DFT results

Calculations on a vacancy–H defect pair (V_O–Hᵢ) in low quartz (silicon dioxide) (charge -1, C1 symmetry, local vibrational mode: the highest of 2, mainly a stretch of Si-H) with r²SCAN (remark: the neighbours' giving way would lower it by roughly 1%) yield a ν_anh(0→1) of the uncoupled mode of 1929 cm-1, an anharmonic v = 0 → 2 transition wavenumber of 3812 cm-1, an anharmonic v = 0 → 1 transition wavenumber on deuteration (H → D) of 1395 cm-1, a ν(H)/ν(D) (anharmonic) of 1.382 and a (ν_anh − ν_harm)/ν_harm of -2.6 %.

Calculations on an Y–H defect pair (Y_Hf–Hᵢ) in HZO [#7] (polar orthorhombic phase, Hf and Zr in alternate (001) planes, charge 0, C1 symmetry, local vibrational mode: the highest of 2, mainly a stretch of O-H) with r²SCAN yield a ν_anh(0→1) of the uncoupled mode of 3403 cm-1, an anharmonic v = 0 → 2 transition wavenumber of 6614 cm-1, an anharmonic v = 0 → 1 transition wavenumber on deuteration (H → D) of 2511 cm-1, a ν(H)/ν(D) (anharmonic) of 1.355 and a (ν_anh − ν_harm)/ν_harm of -5.1 %.

Calculations on B on N's site next to interstitial H in h-BN [P63/mmc] (at the measured lattice, charge +1, Cs symmetry, local vibrational mode: the highest of 2, mainly a stretch of B-H) with r²SCAN (remark: the neighbours' giving way would lower it by roughly 3%) yield a ν_anh(0→1) of the uncoupled mode of 2040 cm-1, an anharmonic v = 0 → 2 transition wavenumber of 4003 cm-1, an anharmonic v = 0 → 1 transition wavenumber on deuteration (H → D) of 1539 cm-1, a ν(H)/ν(D) (anharmonic) of 1.325 and a (ν_anh − ν_harm)/ν_harm of -3.7 %.

Calculations on a H–O defect pair (Hᵢ–Oᵢ) in monoclinic zirconium dioxide (charge -1, C1 symmetry, local vibrational mode: the highest of 3, mainly a stretch of O-H) with r²SCAN (remark: the neighbours' giving way would lower it by roughly 2%) yield a ν_anh(0→1) of the uncoupled mode of 3449 cm-1, an anharmonic v = 0 → 2 transition wavenumber of 6680 cm-1, an anharmonic v = 0 → 1 transition wavenumber on deuteration (H → D) of 2550 cm-1, a ν(H)/ν(D) (anharmonic) of 1.352 and a (ν_anh − ν_harm)/ν_harm of -5.5 %.

Calculations on a Li–H defect pair (Li_Ga–Hᵢ) in beta-gallium(III) oxide (charge -1, at a 4-fold site of Ga, Cs symmetry, local vibrational mode: the highest of 2, mainly a stretch of O-H) with r²SCAN yield a ν_anh(0→1) of the uncoupled mode of 3491 cm-1, an anharmonic v = 0 → 2 transition wavenumber of 6801 cm-1, an anharmonic v = 0 → 1 transition wavenumber on deuteration (H → D) of 2576 cm-1, a ν(H)/ν(D) (anharmonic) of 1.355 and a (ν_anh − ν_harm)/ν_harm of -4.8 %.

Calculations on C on S's site next to interstitial H in 2H-WS2 [P63/mmc] (2H polytype, at the measured lattice, charge -1, C3v symmetry, local vibrational mode: the highest of 4, mainly a stretch of C-H) with r²SCAN yield a ν_anh(0→1) of the uncoupled mode of 2976 cm-1, an anharmonic v = 0 → 2 transition wavenumber of 5824 cm-1, an anharmonic v = 0 → 1 transition wavenumber on deuteration (H → D) of 2215 cm-1, a ν(H)/ν(D) (anharmonic) of 1.343 and a (ν_anh − ν_harm)/ν_harm of -4.1 %.

Calculations on a N–H defect pair (N_O–Hᵢ) in sinoite (disilicon dinitride oxide) (charge 0, Cs symmetry, local vibrational mode: the highest of 2, mainly a stretch of N-H) with r²SCAN yield a ν_anh(0→1) of the uncoupled mode of 3378 cm-1, an anharmonic v = 0 → 2 transition wavenumber of 6618 cm-1, an anharmonic v = 0 → 1 transition wavenumber on deuteration (H → D) of 2494 cm-1, a ν(H)/ν(D) (anharmonic) of 1.354 and a (ν_anh − ν_harm)/ν_harm of -3.9 %.

Calculations on a S–H defect pair (S_Si–Hᵢ) in c-silicon (charge +1, C3v symmetry, local vibrational mode: the highest of 2, mainly a stretch of Si-H) with r²SCAN yield a ν_anh(0→1) of the uncoupled mode of 1888 cm-1, an anharmonic v = 0 → 2 transition wavenumber of 3687 cm-1, an anharmonic v = 0 → 1 transition wavenumber on deuteration (H → D) of 1374 cm-1, a ν(H)/ν(D) (anharmonic) of 1.375 and a (ν_anh − ν_harm)/ν_harm of -4.5 %.

Calculations on a Sn–H defect pair (Sn_Hf–Hᵢ) in monoclinic hafnia [#14] (charge +1, C1 symmetry, local vibrational mode: the highest of 2, mainly a stretch of O-H) with r²SCAN (remark: the neighbours' giving way would lower it by roughly 1%) yield a ν_anh(0→1) of the uncoupled mode of 3330 cm-1, an anharmonic v = 0 → 2 transition wavenumber of 6465 cm-1, an anharmonic v = 0 → 1 transition wavenumber on deuteration (H → D) of 2460 cm-1, a ν(H)/ν(D) (anharmonic) of 1.354 and a (ν_anh − ν_harm)/ν_harm of -5.3 %.

With r²SCAN, we obtain for a B–H defect pair (B_Mg–Hᵢ) in rock salt magnesia (charge +2, Cs symmetry, local vibrational mode: the highest of 7, mainly a stretch of O-H) (remark: the neighbours' giving way would lower it by roughly 1%) a ν_anh(0→1) of the uncoupled mode of 3358 cm-1, an anharmonic v = 0 → 2 transition wavenumber of 6512 cm-1, an anharmonic v = 0 → 1 transition wavenumber on deuteration (H → D) of 2484 cm-1, a ν(H)/ν(D) (anharmonic) of 1.352 and a (ν_anh − ν_harm)/ν_harm of -5.5 %.

With r²SCAN, we obtain for a H–H defect pair (Hᵢ–Hᵢ) in zinc blende gallium(III) arsenide [#216] (charge 0, Cs but nearly D2d symmetry, local vibrational mode: the highest of 4, mainly a stretch of H-H) a ν_anh(0→1) of the uncoupled mode of 3826 cm-1, an anharmonic v = 0 → 2 transition wavenumber of 7339 cm-1, an anharmonic fundamental frequency with both H atoms replaced by D of 2770 cm-1, a ν(H)/ν(D) (anharmonic) of 1.381 and a (ν_anh − ν_harm)/ν_harm of -7.3 %.